DFT results

- orthorhombic HfTi2SiO8 (Pmmm), pressure: 5 GPa: PBE calculated smallest direct gap 1.258 eV
- rhombohedral Bi2Sb2Se3Te3 (R3m), biaxial ε∥ = -1%, (0001) plane: PBE+D3(BJ) calculated smallest direct gap 0.240 eV